Calculated properties

When a surface Zn atom (bonded to 4 O; 1.3 Å below the adsorbate-free surface's top heavy atom) beside the adsorbed product of the step O-H* + GaCl3 → O-GaCl2* + HCl on hydroxyl-terminated wurtzite ZnO(0001) with bridging OH at a surface density of 5.6 nm⁻² (θ = 0.92 nm⁻²) is calculated with r2SCAN+rVV10 (remark: the slab has an unscreened polarization field; the product may have lower forms), the shortest bond length Zn-O is 1.97 Å and the longest bond length Zn-O is 2.10 Å.